formula  space group  theory  volume per atom [Å³/atom]
KMo6Se2S10  P-1  revTPSS  24